Computed values

Calculations on tetragonal Al<sub>2</sub>GaP<sub>3</sub> (I-4m2) with r2SCAN (remark: doubtful) yield an electron effective mass of 0.33 m_e. Calculations on a sheet of CdH2O2 with PBEsol+U yield an electron effective mass of 0.43 m_e. With PBE+D3(BJ), we obtain for K3TeF (Pm-3m) (-1.2% biaxial strain in the (001) plane) an electron effective mass of 0.28 m_e. Calculations on KLiTa2O6 (R32) with rSCAN yield an electron effective mass of 0.49 m_e.